Simulation summary

Formula, Space group, System, Method, Remark, Result
amorphous Si3N4 with 4.3×10¹⁴ cm⁻² NH2 and 4.3×10¹⁴ cm⁻² NH, -, "dicarbonyl(cyclopentadienyl)(ethyl)ruthenium adsorbed on a full inhibitor layer of acetic acid (bound by AcOH + NH2* → C2H3O2* + NH3; 4.3 per nm²), less one molecule per cell,, supercell area 1.16 nm², p_gas = 10 Pa", transition-state theory on ωB97M-V//r²SCAN+rVV10, not checked against measurements; one patch of a glass that a learned potential made; the slab has a lower form; with estimated vibrations, "log10 θeq of the intact molecule at 250 °C, neglecting reactions -5.8"
brookite-type TiO2 with 1 Zn on the Ti sublattice and 1 vacancy on the O sublattice per 8 formula units, -, "lowest-energy config. found, stress σ = 0, s.g. P1", HSE06 on r²SCAN+rVV10 geometries, not checked against measurements; the brookite cell's phonons weren't tested, computed band gap 3.96 eV
Pd4SrB, "Pnma, orthorhombic", "r2SCAN-relaxed structure, b < a < c", PBEsol, -, G/A (ballistic) across (111) 0.331 ×10¹⁵ S/m²
the gas-phase dissociative electron attachment e⁻ + HfF(NMe2)2 → Hf(NMe2)2 + F⁻, -, -, r²SCAN-D4//ωB97X-D3(BJ), not checked against measurements, reaction threshold energy from thermochemistry at 0 K 3.84 eV
single Ru adatom on free-standing monolayer h-BN with one B monovacancy under 4% biaxial tensile strain, -, -, RPBE on r²SCAN+rVV10 geometries, not checked against measurements; leaving the opening costs more, trans-sheet penetration energy barrier measured from the as-landed position 1.29 eV
V_O in a-In-Ga-Zn-O (In:Ga:Zn = 1:2:1), -, mean over samples, HSE06, a learned potential made the glass; not checked against measurements; the RPA puts such levels lower in energy, energy separation EC − ET for the +2/0 transition between the lowest-energy sites of the two charge states -0.07 eV
single As dopant replacing a host atom 4.0 Å under the Rh(110) surface, -, -, RPBE on rescaled rev-vdW-DF2 geometries, the same calculation in rev-vdW-DF2 missed its lab check on pure metals, "reaction energy of As-for-Rh substitution by AsH3 gas, with 3/2 H2(g) and solid Rh as by-products -0.54 eV; E_seg (vs. equivalent site 5.2 Å deep, negative when this site is preferred) -0.03 eV"
"fluorinated α-Al2O3(0001), with 15.3 F per nm²", -, "ligand transfer F* + Ga(CH3)3 → CH3* + GaF(CH3)2, which hands CH3 to a top Al atom (originally bonded to 3 O and 3 F), 1.37 nm² cell", HSE06-D3(BJ)//r²SCAN+rVV10, r2SCAN+rVV10 missed its lab check on barriers; other bonds change too, "reverse barrier from the adsorbed products 0.38 eV; maximum energy climb along the path through desorption, from any state to a later one 2.00 eV"